DFT results

| formula | symmetry | case | method | result |
|---|---|---|---|---|
| spinel nickel cobalt sulfide | - | - | PBEsol | cell volume per atom 13.9 Å^3/atom |
| NaVF3 | Imma | - | PBEsol | bulk modulus K 79 GPa |
| Ta2MnCuPt12 | I4/mmm | (001)-plane biaxial strain: -1% | PBEsol | magnetic moment 0.28 Bohr magnetons per atom |
| Sr3SiH2 | Cmcm | - | PBEsol | lowest ω_opt(Γ) (< 0 if imaginary) 42.83 cm⁻¹ |